La<sub>2</sub>TaNbO<sub>8</sub> (No. 5), +1.6% biaxial strain in the (100) plane | DFT-PBEsol | average volume per atom 14 Å3/atom
titanium monosilicide (TiSi) (No. 123) | DFT (r2SCAN) | electronic DOS in a window of about ±0.2 eV centered on the Fermi energy 0.536 states/eV per atom
Hf2W7 (P-3m1) | SCAN | electronic DOS in a window of about ±0.2 eV centered on the Fermi energy 0.660 states/eV per atom
Sr<sub>2</sub>UCu<sub>2</sub>S<sub>5</sub> (No. 12), +3% uniaxial strain along [001], other dimensions held | DFT-PBEsol | mean nearest-neighbour (NN) spacing 2.474 Å | shortest center-to-vertex distance in the U coordination polyhedron 2.652 Å | maximum distance from U to its first-shell neighbors 2.718 Å
Pb<sub>2</sub>SiC (No. 160) | r²SCAN+rVV10 | average volume per atom 21 Å3/atom
Ti<sub>4</sub>NiAg (No. 123), +2% biaxial strain in the (110) plane, other dimensions held | HSEsol | electronic DOS in a window of about ±0.2 eV centered on the Fermi energy 0.512 states/eV per atom | strain energy 11.49 meV atom⁻¹ | direction-averaged in-plane stress σ<sub>ip</sub> (positive for tension) 5.673 GPa
TlAt (Fm-3m) | DFT (LDA) | elastic stiffness constant C<sub>44</sub> 3.10 GPa | Voigt-Reuss-Hill Poisson ratio ν<sub>VRH</sub> 0.324 | polycrystalline longitudinal elastic wave velocity v<sub>l</sub> 1.999 km s⁻¹ | isotropic aggregate V<sub>S</sub> 1.021 km s⁻¹ | Debye temperature from elastic wave velocities 98.59 K
RbNCO (No. 160) | PET-MAD-S 1.6 (machine-learned potential) | lowest q = 0 optical phonon frequency ν<sub>opt</sub> (minus sign if imaginary) 106.1 cm^-1